KCdSbTe<sub>3</sub> (P2<sub>1</sub>/m); r2SCAN+rVV10; theoretical band gap: 1.22 eV
CaV<sub>4</sub>O<sub>9</sub> (P4/n); HSE; theoretical band gap: 3.98 eV
Sr3ScRu2O9 (P-3m1); HSE; theoretical band gap: 0.00 eV
Cs3SbCl2F6 (C2/m); HSE; theoretical band gap: 4.34 eV
NaTl2TiF6 (I4/mmm); HSE; theoretical band gap: 2.59 eV
Cs<sub>3</sub>Ag<sub>2</sub>PuCl<sub>8</sub> (C2/m); HSE; theoretical band gap: 3.49 eV
NaV3O7 (C2); r2SCAN+U; theoretical band gap: 0.94 eV
La<sub>2</sub>Pd<sub>3</sub>GaSi<sub>4</sub> (P-4m2); r²SCAN; theoretical band gap: 0.00 eV
Ti<sub>3</sub>NbGa<sub>2</sub>C<sub>2</sub> (P3m1); r²SCAN; theoretical band gap: 0.00 eV
Ta2NbPd8 (C2/m); r²SCAN; theoretical band gap: 0.00 eV
Sc3MnC4 (Immm); HSE; theoretical band gap: 0.00 eV
FrCuPuTe<sub>3</sub> (Cmcm); r2SCAN+rVV10; theoretical band gap: 0.22 eV